## Ta3MoSiP3 in Amm2, No. 38
PET-OMAD-S (machine-learned potential) results
wavenumber of the lowest-lying optical phonon at the Brillouin zone centre (negative if imaginary): 99.43 cm^-1

## spinel MgV2O4, -1.6% strain applied along the [001] axis
SevenNet-0 (machine-learned potential) results
remark: not the ground state
wavenumber of the lowest-lying optical phonon at the Brillouin zone centre (negative if imaginary): 38.22 cm^-1

## InBiO4 in P2/c, No. 13
PET-OMAD-S (machine-learned potential) results
wavenumber of the lowest-lying optical phonon at the Brillouin zone centre (negative if imaginary): 98.84 cm^-1

## Z-phase TaCrN in P4/nmm
PBEsol results
wavenumber of the lowest-lying optical phonon at the Brillouin zone centre (negative if imaginary): 107.8 cm^-1

## MgY2Au in P4/mmm, No. 123
HSE06 results
wavenumber of the lowest-lying optical phonon at the Brillouin zone centre (negative if imaginary): 72.88 cm^-1

## Heusler Co2MnGa in Fm-3m, No. 225, under biaxial strain of +1% in the (111) plane
PET-OMat-S (machine-learned potential) results
wavenumber of the lowest-lying optical phonon at the Brillouin zone centre (negative if imaginary): 214.2 cm^-1

## inverse Heusler Fe2CoSi in F-43m, No. 216, under biaxial strain of +0.75% in the (001) plane
PET-OMat-S (machine-learned potential) results
wavenumber of the lowest-lying optical phonon at the Brillouin zone centre (negative if imaginary): 250.8 cm^-1

## WNiCu2 in P4mm, No. 99
PBEsol results
wavenumber of the lowest-lying optical phonon at the Brillouin zone centre (negative if imaginary): 121.0 cm^-1